Simulation summary

CaMgS2 [I41/amd] by HSE => calculated band gap 3.9 eV
Al2BrI2P [I-42d] by HSE => calculated band gap 3.2 eV
O5SiSnSr [C2/c] by HSE => calculated band gap 5.1 eV
Mo14W [I4/m] by r²SCAN => calculated band gap 0.0 eV
SrZnOS [P63mc] by r2SCAN+rVV10 => calculated band gap 3.1 eV
Al31GaSb38 [R3] by HSE => calculated band gap 1.2 eV
Cu2Ga2S2ScSi7Zr5 [Pmmn] by DFT-LDA => calculated band gap 0.0 eV
Ag2CdGeSe4 [P-42m] by HSE => calculated band gap 0.7 eV
Bi3Zn2Ta3O14 [R-3m] by HSE => calculated band gap 3.6 eV
Al31FMnO47 [P1] by HSE => calculated band gap 4.8 eV
BrP7Sr2 [P213] by HSE => calculated band gap 2.8 eV
AgO32Sr23Zr4 [Cmmm] by PBE0 => calculated band gap 1.6 eV
tin dioxide [P21/c] by HSE => calculated band gap 3.1 eV; vs lab value: SnO2 (P42/mnm): band gap 3.6 eV (bulk)
La2O5Ti [P21/c] by HSE => calculated band gap 5.4 eV
BaCaH2S2Sr [I4mm] by HSE => calculated band gap 3.6 eV
Hf3N4Na [P63mc] by r²SCAN => calculated band gap 0.0 eV
B3InP4 [I-42m] by r²SCAN => calculated band gap 0.8 eV
HgSe14Sn7 [R-3] by r2SCAN+rVV10 => calculated band gap 0.0 eV
Hf6Pd4Pt4Al3Sn3 [P-4m2] by r²SCAN => calculated band gap 0.0 eV
Sc2Be24C9N6 [P-31m] by GW (G0W0 from r2SCAN) => calculated band gap 2.2 eV
AcN [Fm-3m] by HSE => calculated band gap 0.5 eV
Si9Sn [P21] by HSE => calculated band gap 1.0 eV
Hf15Mg16N32Ru [P-4m2] by r2SCANh => calculated band gap 1.2 eV
NdS4SbSr [Pnma] by HSE (remark: 4f levels left out) => calculated band gap 2.0 eV